Computed values

Mg2RhAu (space group P4/mmm, No. 123), neutral Rh vacancy, 32-atom host supercell, chemical potentials taken from the elemental phases / GGA-PBEsol / formation energy: 1.31 eV